Simulation summary

crystal, space group, system, functional, remark, result
Ga3AlP4, P-43m, "Pd on Ga's site, an ordered alloy", DD-RSH-CAM, -, "closest palladium–phosphorus distance, charge state +1 2.31 Å; off-centre displacement of the Pd atom at charge +1 0.27 Å; closest palladium–phosphorus distance, charge state 0 2.37 Å; off-centre displacement of the Pd atom at charge 0 0.01 Å; closest palladium–phosphorus distance, charge state -1 2.35 Å; off-centre displacement of the Pd atom at charge -1 0.17 Å"
clean (110)-oriented In0.5Ga0.5As surface, -, "C atom (bonded to H and 2 O) of intact adsorbed HCOOH, coverage 0.69 per nm²", r2SCAN on r2SCAN+rVV10 geometries, "the alloy is an ordered stand-in; less sure, as electrons probably drifted into a level that the hole pulls down", "net Bader charge of the core-ionized carbon atom, core-hole charge included 0.43 e; screening electrons gained by the adsorbate with the core hole (Bader count, which overstates charge transfer) 0.74"
bare β-Ga2O3 (010) surface, -, "surface Ga atom (bonded to 3 O, and to Cl of the adsorbate; 0.1 Å above the adsorbate-free surface's top heavy atom; Ga-O 1.77 to 1.91 Å, Ga-adsorbate Cl 2.30 Å; one of 2 alike) beside reacted ZrCl4 (split into Cl3Zr (on Ga and O) and Cl (on Ga)), coverage 0.73 per nm²", HSE06 ΔSCF on r2SCAN+rVV10 geometries, "its lab check passed, but had no case like this; the surface is metastable, as it has a lower form; its calibration, in a metal, may not carry over; other products may be lower", "Ga 2p3/2 core-level binding energy (CLBE, from the surface's pre-adsorption vacuum level, aligned to one measured peak) 1123.32 eV"
"substrate-free cubic CeO2 film (Fm-3m fluorite phase, (110) orientation, 8 cation layers)", -, with 2 H2O taken up on each face per 42 Å² cell, LDA on r2SCAN+rVV10 geometries, not checked against measurements; sensitive to the arrangement of H, magnitude of the vacuum-level offset between the two faces 0.02 eV